Crystal & Space group & Method & Width of the energy range where the principal components of Re ε differ in sign [eV] & Mean interband ε″ (800–2500 nm) \\
\hline
Sc2Pt3Si2 & Pbam & r²SCAN & 0.02 & 12 \\